DFT results

Compound, Symmetry, Method, Remark, Result
MnNi2, Cmcm, PBEsol, not the ground state, density of electronic states g(E) within roughly 0.2 eV on either side of the Fermi level 1.695 states/eV per atom; spin polarization near the Fermi level 46.72 %; polycrystalline shear modulus in the Voigt-Reuss-Hill approximation 99.81 GPa; Young's modulus E in the Hill approximation 256.4 GPa; largest single-site spin moment (m_max) 1.544 μB; Poisson's ratio from the Hill-averaged bulk and shear moduli 0.284
Fe3Ni, Cmmm, LDA, -, volume per atom 10.4 Å^3/atom